DFT results

Formula & Case & Method & Remark & Result \\
\hline
amorphous In-Ga-Zn oxide (In:Ga:Zn = 2:2:1) & O atom (bonded to 2 In, 1 Ga and 1 Zn; 3.46 Å from the defect) at interstitial H (charge -1; as a hydroxyl; nearest metals Zn at 2.3 Å, Ga at 2.4 Å, Ga at 2.4 Å, In at 2.8 Å and In at 2.9 Å) & r²SCAN & such values missed their lab check; a learned potential made the glass; it may ionize in a larger cell; metals trap two of the electrons, and in HSE06 such forms are almost never as stable as charge +1 & ¹⁷O quadrupolar coupling constant C_Q -2.81 MHz; quadrupole asymmetry parameter η 0.06 \\
the reaction CHC* → C2* + H* on N-terminated ε-TaN(10-11) & - & rev-vdW-DF2 & - & r(C···H) of the scissile bond in the transition structure 1.67 Å; abs(ν_imag) at the TS, rigid slab 897 cm^-1; q_Bader(ads) at the TS -1.62 e; zero-point energy correction to the forward activation energy -0.13 eV \\